DFT results

Compound, Space group, Functional, Compression modulus [GPa]
cubic PbPrRh2, Fm-3m, r²SCAN, 119
hexagonal C2InTh3, P63/mmc, r²SCAN, 88
monoclinic Ba2N5W2, P21/c, r²SCAN, 43
triclinic FeLu7O32W8, P1, r2SCAN+U, 154
tetragonal PtS, P42/m, r²SCAN, 159
cubic AlFe14V, Pm-3m, r²SCAN, 167
triclinic B24O48PdSc7, P1, r²SCAN, 43
triclinic ordered Ag2Te0.5Se2.5, P-1, r2SCAN+rVV10, 39
cubic NiO3Sr, Pm-3m, r²SCAN, 158
triclinic Ba4O16OsSn11, P1, r²SCAN, 35
La5Ge2C2, Pbam, r2SCAN+rVV10, 60
monoclinic Ga2Ge3Te2Zn, C2, r²SCAN, 52
triclinic Ag16Cd8O32RhSi7, P1, r²SCAN, 80
tetragonal BaO4Se, I41/a, r²SCAN, 66
monoclinic Li7MnO24Ta8, C2/m, r²SCAN, 127
rhombohedral Co13Nd2Ru4, R3m, r²SCAN, 146